Computed values

Crystal & Space group & Case & Theory & Remark & Result \\
\hline
C3 P2 Ti5 & R$\bar{3}$m, rhombohedral & neutral titanium vacancy (V$_{\mathrm{Ti}}$) (site 1 of 3), 40 atoms per supercell & DFT-r2SCAN & - & mean outward shift of the defect site's first shell of neighbours 0.102 Å; largest shift of a host atom 0.103 Å \\
Ag1 Ge1 In1 O4 & I$\bar{4}$, tetragonal & neutral antisite silver on the germanium sublattice (Ag$_{\mathrm{Ge}}$), 28 atoms per supercell & DFT-r2SCAN & - & mean outward shift of the defect site's first shell of neighbours 0.047 Å; largest shift of a host atom 0.847 Å \\
Au1 Br1 Ca2 O2 & R$\bar{3}$m, rhombohedral & neutral gold vacancy (V$_{\mathrm{Au}}$), 24 atoms per supercell & DFT-r2SCAN & - & mean outward shift of the defect site's first shell of neighbours 0.072 Å; largest shift of a host atom 0.072 Å \\
CsMgAgSe2 & C2/m & neutral Se vacancy, 30-atom cell & DFT-r2SCAN & - & mean outward shift of the defect site's first shell of neighbours -0.258 Å; largest shift of a host atom 0.734 Å \\
Ta2Pt9Ni & P4/mmm & neutral Pt vacancy (site 4 of 4), 24-atom cell & DFT-r2SCAN & - & mean outward shift of the defect site's first shell of neighbours -0.054 Å; largest shift of a host atom 0.148 Å \\
Li2 Rb2 Te4 Zr1 & C2, monoclinic & neutral antisite lithium on the zirconium sublattice (Li$_{\mathrm{Zr}}$), 36 atoms per supercell & DFT-r2SCAN & - & mean outward shift of the defect site's first shell of neighbours -0.168 Å; largest shift of a host atom 0.852 Å \\
Ir2 La1 Zr2 & I4/mmm, tetragonal & neutral zirconium vacancy (V$_{\mathrm{Zr}}$), 25 atoms per supercell & DFT-r2SCAN & - & mean outward shift of the defect site's first shell of neighbours 0.223 Å; largest shift of a host atom 0.225 Å \\
Pb3 S5 Zn2 & C2/m, monoclinic & neutral antisite lead on the zinc sublattice (Pb$_{\mathrm{Zn}}$), 30 atoms per supercell & DFT-r2SCAN & - & mean outward shift of the defect site's first shell of neighbours 0.298 Å; largest shift of a host atom 0.461 Å \\
Cd3ZnSTe3 & Amm2 & neutral Zn vacancy, 32-atom cell & DFT-r2SCAN & - & mean outward shift of the defect site's first shell of neighbours 0.159 Å; largest shift of a host atom 0.446 Å \\
Ru3Co3Ge2Si4 & Amm2 & neutral Co-on-Ge antisite, 36-atom cell & DFT-r2SCAN & doubtful: the result may have an error that comes from the set-up or the analysis & mean outward shift of the defect site's first shell of neighbours -0.008 Å \\
Hg3ZnS4 & P-43m & neutral Hg vacancy, 32-atom cell & DFT-r2SCAN & - & mean outward shift of the defect site's first shell of neighbours -0.172 Å; largest shift of a host atom 0.195 Å \\
Al3 Co1 Ni3 Pt1 & Pm, monoclinic & neutral nickel vacancy (V$_{\mathrm{Ni}}$) (site 1 of 3), 24 atoms per supercell & DFT-r2SCAN & - & mean outward shift of the defect site's first shell of neighbours -0.027 Å; largest shift of a host atom 0.192 Å \\
Cd2 Mg1 O4 Zn1 & C2/m, monoclinic & neutral antisite cadmium on the zinc sublattice (Cd$_{\mathrm{Zn}}$), 32 atoms per supercell & DFT-HSE06 & - & mean outward shift of the defect site's first shell of neighbours 0.107 Å; largest shift of a host atom 0.116 Å \\
Cu1 Si3 Sr1 & I4mm, tetragonal & neutral silicon vacancy (V$_{\mathrm{Si}}$) (4-fold site), 25 atoms per supercell & DFT-r2SCAN & - & mean outward shift of the defect site's first shell of neighbours 0.087 Å; largest shift of a host atom 0.156 Å \\
Al1 Mo1 Pd6 & P4/mmm, tetragonal & neutral palladium vacancy (V$_{\mathrm{Pd}}$) (next to 4 Al and 8 Pd), 32 atoms per supercell & DFT-PBEsol & - & mean outward shift of the defect site's first shell of neighbours -0.030 Å; largest shift of a host atom 0.047 Å \\
NbNi5 & F-43m & neutral Nb vacancy, 24-atom cell & DFT-r2SCAN & - & mean outward shift of the defect site's first shell of neighbours 0.022 Å; largest shift of a host atom 0.088 Å \\
Ga1 Sb1 Ta6 & Pm$\bar{3}$, cubic & neutral gallium vacancy (V$_{\mathrm{Ga}}$), 32 atoms per supercell & DFT-r2SCAN & - & mean outward shift of the defect site's first shell of neighbours 0.010 Å; largest shift of a host atom 0.011 Å \\
Ti3Co2Ga3 & P31m & neutral Ga vacancy, 24-atom cell & DFT-r2SCAN & - & mean outward shift of the defect site's first shell of neighbours 0.018 Å; largest shift of a host atom 0.099 Å \\
TiNi4Au & F-43m & neutral Ti vacancy, 24-atom cell & DFT-r2SCAN & - & mean outward shift of the defect site's first shell of neighbours 0.005 Å; largest shift of a host atom 0.038 Å \\
Al5 As3 Ga1 N3 & P1, triclinic & neutral aluminum vacancy (V$_{\mathrm{Al}}$) (next to 5 As), 24 atoms per supercell & DFT-r2SCAN & - & mean outward shift of the defect site's first shell of neighbours -0.085 Å; largest shift of a host atom 0.430 Å \\
Mo1 Nb1 S8 Ta2 & Pmm2, orthorhombic & neutral sulfur vacancy (V$_{\mathrm{S}}$) (next to 1 Nb and 2 Ta), 24 atoms per supercell & r2SCAN+D3(BJ) & - & mean outward shift of the defect site's first shell of neighbours 0.147 Å; largest shift of a host atom 0.402 Å \\
MgTiPd14 & P4/mmm & neutral Pd vacancy (site 1 of 5), 32-atom cell & DFT-r2SCAN & - & mean outward shift of the defect site's first shell of neighbours -0.024 Å; largest shift of a host atom 0.032 Å \\
Ba1 P1 Pt2 & I4$_{1}$/amd, tetragonal & neutral antisite platinum on the phosphorus sublattice (Pt$_{\mathrm{P}}$), 32 atoms per supercell & DFT-r2SCAN & - & mean outward shift of the defect site's first shell of neighbours 0.222 Å; largest shift of a host atom 0.285 Å \\
Ag3 Al1 Cu2 & P3m1, trigonal & neutral copper vacancy (V$_{\mathrm{Cu}}$) (site 1 of 2), 24 atoms per supercell & DFT-r2SCAN & - & mean outward shift of the defect site's first shell of neighbours -0.044 Å; largest shift of a host atom 0.131 Å \\